First-principles data

When acidic Al–O hydrolysis (cluster: AlF2(H2O)-OAl(OH)2(H2O), model for: Al2O3, etchant: aq. H3O⁺) (3 more waters included explicitly, 1 mol dm⁻³ etchant, proceeds by hydrolysis) is calculated with ωB97M-V/SMD//B3LYP-D4 (remark: this method missed its lab check; includes the metal's uptake of water; the metal may hold too few waters; forms with a further bridge, which can be much lower, were left out), the electronic energy of the reactant complex relative to the isolated reactants is -121.8 kJ/mol, the electronic energy of the Al–O bond-breaking TS with respect to the isolated reactants is -73.6 kJ/mol and the ΔE_elec of the product complex vs. separated reactants is -90.8 kJ/mol. We ran ωB97M-V/SMD//B3LYP-D4 on the aqueous cleavage of the Si-N bond of Si(NHSiH3)3-NH2 (a cluster model of silicon nitride) by water (helped by acetic acid) (3 additional explicit H₂O, etchant at 1 mol L⁻¹, associative reaction path) (remark: this method missed its lab check) and found that its electronic energy of the reactant complex relative to the isolated reactants is -59.4 kJ/mol, its electronic energy ΔE of the first TS (formation of the silicon-oxygen bond) with the isolated reactants as zero is -36.4 kJ/mol, its electronic energy of INT1 (adduct) relative to the isolated reactants is -51.7 kJ/mol, its ΔE(TS2, H transfer) relative to separated reactants is -51.5 kJ/mol, its electronic energy of the second intermediate (adduct) relative to the isolated reactants is -69.5 kJ/mol and its electronic energy ΔE of the third TS (rupture of the Si–N bond) measured from the isolated reactants is -63.0 kJ/mol. We ran ωB97M-V/SMD//B3LYP-D4 on Si–Si bond scission by aqueous HF2⁻ in Si(GeH3)(SiH3)(OH)-SiH3 (SiGe cluster model) (3 additional explicit H₂O, etchant at 1 mol L⁻¹, associative reaction path) (remark: this method missed its lab check) and found that its electronic energy of the reactant complex relative to the isolated reactants is -36.6 kJ/mol, its electronic energy of TS1 (Si–F bond formation and 2 H transfers) relative to the separated reactants is -12.3 kJ/mol, its electronic energy of INT1 (adduct) relative to the isolated reactants is -28.4 kJ/mol, its electronic energy of the bond-cleaved second intermediate (new substituent at the center) measured from the reactants at infinite separation is 8.3 kJ/mol, its electronic energy of TS3 (2 H transfers) relative to the separated reactants is 15.0 kJ/mol and its ΔE_elec of the product complex vs. separated reactants is -153.1 kJ/mol. When the aqueous cleavage of the Y-O bond of Y(OH)2(H2O)-OY(OH)2(H2O) (a cluster model of Y2O3) by acid hydrolysis with H3O⁺ (3 further explicit waters, etchant at 1 mol/L, hydrolysis) is calculated with ωB97M-V/SMD//B3LYP-D4 (remark: this method missed its lab check; includes the metal's uptake of water; the metal may hold too few waters; forms with a further bridge, which can be much lower, were left out), the electronic energy of the reactant complex relative to the isolated reactants is -215.5 kJ/mol, the electronic energy of the Y–O bond-breaking TS with respect to the isolated reactants is -175.4 kJ/mol and the ΔE_elec of the product complex vs. separated reactants is -184.4 kJ/mol.